When a tin substitutional on indium (Sn_{In}) in MgZrIrIn in F-43m (in the growth regime where the defect forms most readily) is calculated with r2SCAN with HSE06 band edges, the formation energy in the +1 charge state with the Fermi level at the valence band maximum is -0.21 eV and the formation energy in the 0 charge state with the Fermi level at the valence band maximum is 0.88 eV.